Computed values

[DFT-r2SCAN] RuSi2 (space group Fm-3m, no. 225): density of states within about 0.2 eV of the Fermi energy = 0.695 states/eV per atom, mean carrier speed at the Fermi energy = 6.008 10⁵ m/s
[PBE+U] MnRu2Sr6O12 (space group C2/m, no. 12): magnetic moment per atom = 0.43 μ_B/atom
[SevenNet-0 (machine-learned potential)] Ca3PF3 (space group Pm-3m): average volume per atom = 21.7 Å^3/atom
[DFT-PBE] Y2Co12Ge7 (space group P-6): maximum local spin moment = 0.700 μB